DFT results

BaPdS2 [Cmcm], (130) surface
functional: r²SCAN
surface energy γ: 0.6 J/m^2

SrCeN₂ [R3̄m], neutral missing N atom
functional: r²SCAN
net moment change per monovacancy (ΔM_vac): 0.99 μ_B

Ti₄Rh₃ [R3̄], (213̄0) surface plane
functional: r²SCAN
surface energy γ: 2.0 J/m^2

Cs₂SnS₃ [C2/m]
functional: PBE0
calculated energy gap: 4.2 eV

YRh2Si [P63/mmc], (11-24) surface
functional: r2SCAN+rVV10
vacuum work function: 4.0 eV

Tl₂Ca₃Cl₈ [C2/m]
functional: r²SCAN
average volume per atom: 32 Å³ per atom

W3Fe3C [Fd-3m]
functional: r²SCAN
maximum on-site magnetic moment: 2.71 μ_B
Js: 1.02 T
magnitude of the spin polarisation of the Fermi-level density of states: 6 %
energy of the lowest non-ferromagnetic order relative to the ferromagnetic state: 84 meV per magnetic atom

Zr₃TiN₄ [R3̄m]
functional: r2SCAN+rVV10
remark: metallic, and in good metals electrons carry most of the heat
electronic thermal conductivity at 300 K from the Wiedemann–Franz law (r2SCAN): 34.00 W/m·K
mean sound velocity (Debye average): 5.43 km/s
highest acoustic velocity v_max over all propagation directions: 9.09 km/s
minimum sound velocity over all directions: 4.42 km/s
polycrystalline acoustic impedance: 58.4 MRayl
Cahill–Watson–Pohl κL,min at T = 300 K: 1.47 W/m·K